Within HSE06 with spin–orbit coupling, valence-band holes in ferroelectric orthorhombic hafnium dioxide is found to have a Seebeck coefficient at 300 K and a carrier concentration of 1e+18 cm⁻³ of 630 uV/K, a Seebeck coefficient at 300 K and a carrier concentration of 1e+19 cm⁻³ of 433 uV/K, a Seebeck coefficient at 300 K and a carrier concentration of 1e+20 cm⁻³ of 247 uV/K and a Seebeck coefficient at 300 K and a carrier concentration of 1e+21 cm⁻³ of 112 uV/K. Within r²SCAN with spin–orbit coupling, electrons in KPO3NH3 [P21/c] is found to have a Seebeck coefficient at 300 K and a carrier concentration of 1e+18 cm⁻³ of -419 uV/K, a Seebeck coefficient at 300 K and a carrier concentration of 1e+19 cm⁻³ of -227 uV/K and a Seebeck coefficient at 300 K and a carrier concentration of 1e+20 cm⁻³ of -76 uV/K. Holes in Ca2LaTaN4 [Pmn21] was studied in HSE06 with spin–orbit coupling, where its Seebeck coefficient at 300 K and a carrier concentration of 1e+18 cm⁻³ equals 636 uV/K, its Seebeck coefficient at 300 K and a carrier concentration of 1e+19 cm⁻³ equals 438 uV/K, its Seebeck coefficient at 300 K and a carrier concentration of 1e+20 cm⁻³ equals 243 uV/K and its Seebeck coefficient at 300 K and a carrier concentration of 1e+21 cm⁻³ equals 84 uV/K. Within r²SCAN with spin–orbit coupling, electron transport in RbDyS2 [R-3m, #166] is found to have a Seebeck coefficient at 300 K and a carrier concentration of 1e+18 cm⁻³ of -530 uV/K, a Seebeck coefficient at 300 K and a carrier concentration of 1e+19 cm⁻³ of -334 uV/K, a Seebeck coefficient at 300 K and a carrier concentration of 1e+20 cm⁻³ of -152 uV/K and a Seebeck coefficient at 300 K and a carrier concentration of 1e+21 cm⁻³ of -42 uV/K. Within r²SCAN with spin–orbit coupling, valence-band holes in barium triselenide (BaSe3) [P-421m, #113] (remark: The undoped crystal's own electrons and holes change the coefficient by 10 μV/K or more up to 10¹⁸ per cm³ at 900 K, and the second set's often at heavier doping and lower temperature too. Those values hang on the gap, and on giving electrons and holes the same relaxation time. r2SCAN usually makes a gap too narrow. HSE06 gives these bands a gap of 1.85 eV) is found to have a Seebeck coefficient at 300 K and a carrier concentration of 1e+18 cm⁻³ of 586 uV/K, a Seebeck coefficient at 300 K and a carrier concentration of 1e+19 cm⁻³ of 393 uV/K, a Seebeck coefficient at 300 K and a carrier concentration of 1e+20 cm⁻³ of 235 uV/K and a Seebeck coefficient at 300 K and a carrier concentration of 1e+21 cm⁻³ of 137 uV/K. Within r²SCAN with spin–orbit coupling, electron transport in Rb2P3 [Fmmm, #69] (remark: The undoped crystal's own electrons and holes change the coefficient by 10 μV/K or more up to 10¹⁸ per cm³ at 900 K, and the second set's often at heavier doping and lower temperature too. Those values hang on the gap, and on giving electrons and holes the same relaxation time. r2SCAN usually makes a gap too narrow. HSE06 gives these bands a gap of 1.35 eV) is found to have a Seebeck coefficient at 300 K and a carrier concentration of 1e+18 cm⁻³ of -451 uV/K, a Seebeck coefficient at 300 K and a carrier concentration of 1e+19 cm⁻³ of -258 uV/K, a Seebeck coefficient at 300 K and a carrier concentration of 1e+20 cm⁻³ of -98 uV/K and a Seebeck coefficient at 300 K and a carrier concentration of 1e+21 cm⁻³ of -49 uV/K. Electron transport in PbTaF7 [P21/m, #11] was studied in HSE06 with spin–orbit coupling, where its Seebeck coefficient at 300 K and a carrier concentration of 1e+18 cm⁻³ equals -609 uV/K, its Seebeck coefficient at 300 K and a carrier concentration of 1e+19 cm⁻³ equals -411 uV/K, its Seebeck coefficient at 300 K and a carrier concentration of 1e+20 cm⁻³ equals -221 uV/K and its Seebeck coefficient at 300 K and a carrier concentration of 1e+21 cm⁻³ equals -73 uV/K. Within r²SCAN with spin–orbit coupling, electron transport in CuGaTeSe [I212121, #24] (remark: The undoped crystal's own electrons and holes change the coefficient by 10 μV/K or more up to 10¹⁸ per cm³ at 900 K, and the second set's often at heavier doping and lower temperature too. Those values hang on the gap, and on giving electrons and holes the same relaxation time. r2SCAN usually makes a gap too narrow. HSE06 gives these bands a gap of 1.09 eV) is found to have a Seebeck coefficient at 300 K and a carrier concentration of 1e+18 cm⁻³ of -179 uV/K, a Seebeck coefficient at 300 K and a carrier concentration of 1e+19 cm⁻³ of -62 uV/K and a Seebeck coefficient at 300 K and a carrier concentration of 1e+20 cm⁻³ of -53 uV/K. Electrons in orthorhombic CaTiO3 [Pnma] was studied in r²SCAN with spin–orbit coupling, where its Seebeck coefficient at 300 K and a carrier concentration of 1e+18 cm⁻³ equals -624 uV/K, its Seebeck coefficient at 300 K and a carrier concentration of 1e+19 cm⁻³ equals -428 uV/K, its Seebeck coefficient at 300 K and a carrier concentration of 1e+20 cm⁻³ equals -248 uV/K and its Seebeck coefficient at 300 K and a carrier concentration of 1e+21 cm⁻³ equals -101 uV/K. Electron transport in Ta2NiRuSn2 [I-42d, #122] was studied in HSE06 with spin–orbit coupling, where its Seebeck coefficient at 300 K and a carrier concentration of 1e+18 cm⁻³ equals -482 uV/K, its Seebeck coefficient at 300 K and a carrier concentration of 1e+19 cm⁻³ equals -288 uV/K, its Seebeck coefficient at 300 K and a carrier concentration of 1e+20 cm⁻³ equals -120 uV/K and its Seebeck coefficient at 300 K and a carrier concentration of 1e+21 cm⁻³ equals -35 uV/K. Within HSE06 with spin–orbit coupling, holes in Pb2CdO2Cl2 [C2/m] is found to have a Seebeck coefficient at 300 K and a carrier concentration of 1e+18 cm⁻³ of 553 uV/K, a Seebeck coefficient at 300 K and a carrier concentration of 1e+19 cm⁻³ of 356 uV/K, a Seebeck coefficient at 300 K and a carrier concentration of 1e+20 cm⁻³ of 178 uV/K and a Seebeck coefficient at 300 K and a carrier concentration of 1e+21 cm⁻³ of 78 uV/K. Valence-band holes in AgCuIn2Se4 [I-4, #82] was studied in r²SCAN with spin–orbit coupling (remark: The undoped crystal's own electrons and holes change the coefficient by 10 μV/K or more up to 10¹⁸ per cm³ at 300 K, up to 10¹⁹ at 600 K and up to 10²⁰ at 900 K, and the second set's often at heavier doping and lower temperature too. Those values, of which some even have their sign reversed, hang on the gap, and on giving electrons and holes the same relaxation time. r2SCAN usually makes a gap too narrow. HSE06 gives these bands a gap of 0.77 eV), where its Seebeck coefficient at 300 K and a carrier concentration of 1e+18 cm⁻³ equals 120 uV/K, its Seebeck coefficient at 300 K and a carrier concentration of 1e+19 cm⁻³ equals 320 uV/K, its Seebeck coefficient at 300 K and a carrier concentration of 1e+20 cm⁻³ equals 168 uV/K and its Seebeck coefficient at 300 K and a carrier concentration of 1e+21 cm⁻³ equals 70 uV/K. Within r²SCAN with spin–orbit coupling, holes in YbGa2 [P63/mmc] (remark: The undoped crystal's own electrons and holes change the coefficient by 10 μV/K or more up to 10²¹ per cm³ at 300 K, up to 10²¹ at 600 K and up to 10²¹ at 900 K, and the second set's often at heavier doping and lower temperature too. Those values, of which some even have their sign reversed, hang on the overlap, and on giving electrons and holes the same relaxation time. r2SCAN can close a real gap) is found to have a Seebeck coefficient at 300 K and a carrier concentration of 1e+18 cm⁻³ of -59 uV/K, a Seebeck coefficient at 300 K and a carrier concentration of 1e+19 cm⁻³ of -59 uV/K, a Seebeck coefficient at 300 K and a carrier concentration of 1e+20 cm⁻³ of -60 uV/K and a Seebeck coefficient at 300 K and a carrier concentration of 1e+21 cm⁻³ of -68 uV/K. Within r²SCAN with spin–orbit coupling, electron transport in Ba2Cd2As3 [C2/m, #12] (remark: The undoped crystal's own electrons and holes change the coefficient by 10 μV/K or more up to 10¹⁹ per cm³ at 600 K and up to 10¹⁹ at 900 K, and the second set's often at heavier doping and lower temperature too. Those values hang on the gap, and on giving electrons and holes the same relaxation time. r2SCAN usually makes a gap too narrow. HSE06 gives these bands a gap of 0.65 eV) is found to have a Seebeck coefficient at 300 K and a carrier concentration of 1e+18 cm⁻³ of -394 uV/K, a Seebeck coefficient at 300 K and a carrier concentration of 1e+19 cm⁻³ of -215 uV/K, a Seebeck coefficient at 300 K and a carrier concentration of 1e+20 cm⁻³ of -79 uV/K and a Seebeck coefficient at 300 K and a carrier concentration of 1e+21 cm⁻³ of -3 uV/K. Electron transport in t-tellurium was studied in r²SCAN with spin–orbit coupling (remark: The undoped crystal's own electrons and holes change the coefficient by 10 μV/K or more up to 10¹⁹ per cm³ at 600 K and up to 10²⁰ at 900 K, and the second set's often at heavier doping and lower temperature too. Those values, of which some even have their sign reversed, hang on the gap, and on giving electrons and holes the same relaxation time. r2SCAN usually makes a gap too narrow. HSE06 gives these bands a gap of 0.37 eV), where its Seebeck coefficient at 300 K and a carrier concentration of 1e+18 cm⁻³ equals -238 uV/K, its Seebeck coefficient at 300 K and a carrier concentration of 1e+19 cm⁻³ equals -107 uV/K, its Seebeck coefficient at 300 K and a carrier concentration of 1e+20 cm⁻³ equals -91 uV/K and its Seebeck coefficient at 300 K and a carrier concentration of 1e+21 cm⁻³ equals -82 uV/K. Within HSE06 with spin–orbit coupling, electron transport in ordered MgTe0.2Se0.8 [I-4m2, #119] is found to have a Seebeck coefficient at 300 K and a carrier concentration of 1e+18 cm⁻³ of -297 uV/K, a Seebeck coefficient at 300 K and a carrier concentration of 1e+19 cm⁻³ of -123 uV/K and a Seebeck coefficient at 300 K and a carrier concentration of 1e+20 cm⁻³ of -31 uV/K. Electron transport in anti-Ruddlesden-Popper Ca4Sb2O was studied in HSE06 with spin–orbit coupling, where its Seebeck coefficient at 300 K and a carrier concentration of 1e+18 cm⁻³ equals -341 uV/K, its Seebeck coefficient at 300 K and a carrier concentration of 1e+19 cm⁻³ equals -158 uV/K and its Seebeck coefficient at 300 K and a carrier concentration of 1e+20 cm⁻³ equals -45 uV/K. Within r²SCAN with spin–orbit coupling, electron transport in Hf3SiO8 [I-42m, #121] is found to have a Seebeck coefficient at 300 K and a carrier concentration of 1e+18 cm⁻³ of -664 uV/K, a Seebeck coefficient at 300 K and a carrier concentration of 1e+19 cm⁻³ of -467 uV/K, a Seebeck coefficient at 300 K and a carrier concentration of 1e+20 cm⁻³ of -276 uV/K and a Seebeck coefficient at 300 K and a carrier concentration of 1e+21 cm⁻³ of -133 uV/K. Electrons in Ge2O3 [R-3] was studied in r²SCAN with spin–orbit coupling, where its Seebeck coefficient at 300 K and a carrier concentration of 1e+18 cm⁻³ equals -684 uV/K, its Seebeck coefficient at 300 K and a carrier concentration of 1e+19 cm⁻³ equals -485 uV/K, its Seebeck coefficient at 300 K and a carrier concentration of 1e+20 cm⁻³ equals -288 uV/K and its Seebeck coefficient at 300 K and a carrier concentration of 1e+21 cm⁻³ equals -101 uV/K. Within r²SCAN with spin–orbit coupling, electrons in LaYO2(O2) [Cm] is found to have a Seebeck coefficient at 300 K and a carrier concentration of 1e+18 cm⁻³ of -631 uV/K, a Seebeck coefficient at 300 K and a carrier concentration of 1e+19 cm⁻³ of -433 uV/K, a Seebeck coefficient at 300 K and a carrier concentration of 1e+20 cm⁻³ of -241 uV/K and a Seebeck coefficient at 300 K and a carrier concentration of 1e+21 cm⁻³ of -96 uV/K. Valence-band holes in BaSi2P2 [P42mc, #105] was studied in HSE06 with spin–orbit coupling, where its Seebeck coefficient at 300 K and a carrier concentration of 1e+18 cm⁻³ equals 343 uV/K, its Seebeck coefficient at 300 K and a carrier concentration of 1e+19 cm⁻³ equals 161 uV/K and its Seebeck coefficient at 300 K and a carrier concentration of 1e+20 cm⁻³ equals 47 uV/K. Electron transport in HfNb(PO4)3 [R3c, #161] was studied in r²SCAN with spin–orbit coupling, where its Seebeck coefficient at 300 K and a carrier concentration of 1e+18 cm⁻³ equals -721 uV/K, its Seebeck coefficient at 300 K and a carrier concentration of 1e+19 cm⁻³ equals -522 uV/K, its Seebeck coefficient at 300 K and a carrier concentration of 1e+20 cm⁻³ equals -324 uV/K and its Seebeck coefficient at 300 K and a carrier concentration of 1e+21 cm⁻³ equals -120 uV/K. Within HSE06 with spin–orbit coupling, electron transport in low-temperature covellite (cupric sulfide) is found to have a Seebeck coefficient at 300 K and a carrier concentration of 1e+18 cm⁻³ of 5 uV/K, a Seebeck coefficient at 300 K and a carrier concentration of 1e+19 cm⁻³ of 5 uV/K, a Seebeck coefficient at 300 K and a carrier concentration of 1e+20 cm⁻³ of 5 uV/K and a Seebeck coefficient at 300 K and a carrier concentration of 1e+21 cm⁻³ of 7 uV/K. Within r²SCAN with spin–orbit coupling, electron transport in Ba3Zn2As4 [C2/m, #12] (remark: The undoped crystal's own electrons and holes change the coefficient by 10 μV/K or more up to 10²⁰ per cm³ at 300 K, up to 10²⁰ at 600 K and up to 10²⁰ at 900 K, and the second set's often at heavier doping and lower temperature too. Those values hang on the overlap, and on giving electrons and holes the same relaxation time. r2SCAN can close a real gap. HSE06 gives these bands no gap) is found to have a Seebeck coefficient at 300 K and a carrier concentration of 1e+18 cm⁻³ of -9 uV/K, a Seebeck coefficient at 300 K and a carrier concentration of 1e+19 cm⁻³ of -13 uV/K, a Seebeck coefficient at 300 K and a carrier concentration of 1e+20 cm⁻³ of -39 uV/K and a Seebeck coefficient at 300 K and a carrier concentration of 1e+21 cm⁻³ of -12 uV/K.